Y2Mn3RuSi4 (space group P-4m2) | r²SCAN | ΔE_f -0.73 eV/atom